First-principles data

At the r2SCAN+rVV10 with HSE06 band edges level, interstitial Na in MgZnSe2 (space group P-4m2) (an ordered alloy, in the growth that favours it most, with chemical potentials relative to the elements of -1.12 eV for Na) (remark: a lower state may be missing; not checked against measurements) shows a formation energy with Fermi level at valence band top (charge +1) of -0.75 eV and a formation energy with Fermi level in mid gap of 0.72 eV.

According to r2SCAN with HSE06 band edges, Sr-site Gd in Aurivillius-phase strontium bismuth tantalate (space group Cmc2$_1$) (dopant-favourable growth limit, (Δμ_Gd, Δμ_Sr) = (-6.62, -5.08) eV with respect to the elements) (remark: the guest's 4f shell is frozen; not checked against measurements) has a formation energy with Fermi level at valence band top (charge +1) of -2.46 eV and a formation energy with Fermi level in mid gap of -0.57 eV.